Calculated properties

pair of neutral N and Zn atoms in vacuum, most stable electronic state found within the spin-unrestricted approach by scalar-relativistic Hartree-Fock (remark: unlike r2SCAN's) -> net number of unpaired electrons at 1.5 Å 3, net number of unpaired electrons at 1.6 Å 3
an isolated pair of neutral Br and Pd atoms, lowest electronic state found, spin-unrestricted by scalar-relativistic r²SCAN (remark: spin-contaminated, so the true ground state's may differ) -> net number of unpaired electrons at 0.35 Å 1